Q: What does r2SCAN+rVV10 give for Rb3Al2As3 (P21/m)?
A: The splitting of the top two valence bands is 0.17 eV.

Task: estimate the r²SCAN result for KBrF<sub>6</sub> (R-3m).
Answer: m<sub>h</sub> (∥ ab) 5.4 m_e and m<sub>h</sub>* (∥ c) 2.1 m_e